Computed values

Within r²SCAN, a (100) film of MgFeF4 (about 10 Å thick ({110} on the underlying tetragonal axes)) is found to have a largest spin moment on one atom of 3.510 μB.